Zn2InGa3Te8 (C2); GGA-PBEsol; atomic volume 30.4 Å³ per atom
CaMoO4 (calcium molybdenum oxide) (I41/a), (001)-oriented surface, 11.1 Å film; HSE; ionisation energy 8.44 eV
PdNi2 (C2/c), (001) surface, 10.5 Å film; vdW-DF; near-Fermi-level density of states (DOS, window half-width ≈ 0.2 eV) 1.635 states/eV per atom; spin polarisation near the Fermi level -80.71 %; maximum atom-resolved spin moment 0.778 μ_B
FePtNi6 (Fm-3m), Au(Pt) defect, 1 in 4; GGA-PBEsol; substitution energy 0.74 eV